Simulation summary

rev-vdW-DF2 predicts that the CCN adsorbate on Pt(111) has a shortest C–Pt bond length between adsorbate and surface of 2.01 Å, an intra-adsorbate C–C bond length of 1.40 Å and an adsorbate C–N bond length of 1.17 Å.